| Formula | Space group | System | Functional | Computed band gap [eV] | lab value |
|---|---|---|---|---|---|
| NaCl-type RbBr | - | - | B3LYP | 5.92 | band gap 7.2 eV (NaCl structure) |
| Mg3SSe2 | P3m1 | - | GW (G₀W₀@PBE) | 3.95 | - |
| NbWMo2Se8 | Pmm2 | under biaxial strain of +3% in the (010) plane | GFN1-xTB (tight binding) | 0.00 | - |
| ordered Hf0.8Zr0.2S0.4Se1.6 | P3m1 | - | r2SCAN+D3(BJ) | 0.61 | - |
| KLaHf2O6 | P4/mmm | - | PBE0 | 5.77 | - |
| Li6NBr3 | I4/m | -4.5% uniaxial strain parallel to [100] | HSE06@PBE | 3.40 | - |
| SnO | - | nanosheet | HSE06@PBE | 3.97 | - |
| ordered Ge0.2Si0.8C | R3m | at a pressure of 0.5 GPa | GFN1-xTB (tight binding) | 0.00 | - |